Fe₇Sn₇F₃₄ [#12]; DFT (LDA) (remark: not the ground state); net moment 0.71 μB per atom
WAlO₄ [#12], biaxial ε∥ = +1.2%, (001) plane; DFT-r2SCAN (remark: doubtful); hole mass (harmonic mean over directions) 6.955 m_e